Q: What does the Bethe-Salpeter equation for an X-ray absorption spectrum (on r2SCAN's bands) give for stillwellite-type PrGeBO5 (P3_1) (remark: at one of O's 5 sites)?
A: The cross-section at the first peak of the O K edge by the Bethe-Salpeter equation is 0.84 Mb.

Task: estimate the the Bethe-Salpeter equation for an X-ray absorption spectrum (on r2SCAN's bands) result for tetragonal Ca2Ga2SiO6(OH)2 (I-42m).
Answer: cross-section at the first peak of the O K edge by the Bethe-Salpeter equation 1.82 Mb